First-principles data

## H/diamond(111) (one H on each outermost C), cell's unreacted C-H bonds (11, held in place) around the step C-H* + MoO2Cl2 → C-MoO2Cl* + HCl, 0.9 nm² cell
PBEsol Born charges results
remark: not checked against measurements; rough, from few k-points
summed infrared intensity of their stretches (before the step, field normal to the surface): 141 km/mol

## H-covered Ge(001)-2×1, with its top layer of Si, cell's unreacted Si-H bonds (14, held in place) around the step H* + H* → H2(g) (with both atoms from the first of two neighbouring top atoms that aren't dimerised (SiH-H and SiH-H); each site atom also has an outer H), 2.6 nm² cell
PBEsol Born charges results
remark: not checked against measurements; the product may have lower forms; rough, from few k-points
summed infrared intensity of their stretches (after the step, field normal to the surface): 210 km/mol

## otherwise H-terminated Si(110), cell's unreacted Si-H bonds (9, held in place) around the step SiH4(g) → SiH3* + H* (at two bonded surface atoms (bare Ge and bare Ge)), 1.3 nm² cell
PBEsol Born charges results
remark: not checked against measurements; the product may have lower forms; rough, from few k-points
summed infrared intensity of their stretches (after the step, field normal to the surface): 56 km/mol

## hydroxylated MgO(111), with 13.1 bridging OH per nm², cell's unreacted O-H bonds (6, held in place) around the step O-H* + HfCl4 → O-HfCl3* + HCl, 0.9 nm² cell
PBEsol Born charges results
remark: not checked against measurements; the product may have lower forms; rough, from few k-points
summed infrared intensity of their stretches (after the step, field normal to the surface): 38 km/mol

## β-Si$_3$N$_4$(0001) surface terminated with 6.0 NH$_2$ and 6.0 NH per nm², cell's unreacted N-H bonds (11, held in place) around the step N-H* + MoF6 → N-MoF5* + HF, 1.5 nm² cell
PBEsol Born charges results
remark: not checked against measurements; the product may have lower forms; rough, from few k-points
summed infrared intensity of their stretches (after the step, field normal to the surface): 123 km/mol

## OH-terminated α-cristobalite SiO$_2$(101) with 4.9 single Si-OH groups per nm², cell's unreacted O-H bonds (5, held in place) around the step O-H* + Si(nPr)Cl3 → O-Si(nPr)Cl2* + HCl, 1.6 nm² cell
PBEsol Born charges results
remark: not checked against measurements; rough, from few k-points
summed infrared intensity of their stretches (before the step, field normal to the surface): 34 km/mol

## otherwise H-covered 4H-SiC(11-20), cell's unreacted Si-H bonds (4, held in place) around the step SiH4(g) → SiH3* + H* (at two bonded surface atoms (bare Si and bare C)), 1.1 nm² cell
PBEsol Born charges results
remark: not checked against measurements; the product may have lower forms; rough, from few k-points
summed infrared intensity of their stretches (after the step, field normal to the surface): 73 km/mol

## hydroxylated α-Al$_2$O$_3$(0001) surface with 15.3 bridging OH groups per nm², cell's unreacted O-H bonds (17, held in place) around the step O-HfCl3* + H2O → O-HfCl2(OH)* + HCl (earlier: HfCl4 binds at O-H and loses Cl as HCl), 1.4 nm² cell
PBEsol Born charges results
remark: not checked against measurements; the product may have lower forms; rough, from few k-points
summed infrared intensity of their stretches (after the step, field normal to the surface): 290 km/mol